First-principles data

At the PBEsol level, monoclinic Cd$_3$Hg$_2$Au$_2$Rh (C2/m) shows a G-modulus of 12 GPa and a modulus of elasticity of 35 GPa.
At the r2SCAN level, Hf5Be2C4 (P63/mmc) shows a ρ$_{calc}$ of 11.52 g/cc, a decomposition energy ΔE$_d$ (compound minus competing phases) of 71 meV/atom, a cohesive energy of the solid of 7.16 eV/atom and an electronic density of states at the Fermi level N(E$_F$) of 0.22 per eV per atom.
According to r2SCAN, tetragonal GaPt$_2$O$_6$ (P4$_2$/mnm) has a bulk modulus B of 246 GPa.
At the r2SCAN level, Cr5B4 (Immm) shows an enthalpy of formation of -0.3 eV/atom.